First-principles data

YAg2ScS4 (space group P2/m) was studied in DFT (r2SCAN), where its average QTAIM atomic volume of Ag equals 18.8 Å^3, its average QTAIM atomic volume of Y equals 14.0 Å^3, its average QTAIM atomic volume of Sc equals 10.4 Å^3 and its average QTAIM atomic volume of S equals 25.5 Å^3.